Compound, Method, Remark, Computed Tauc gap [eV], Refractive index at 633 nm
melt-quenched amorphous Hf0.55Y0.39Al0.06O1.78, r2SCAN with HSE06's shift, a learned potential made the glass, 5.441, 2.026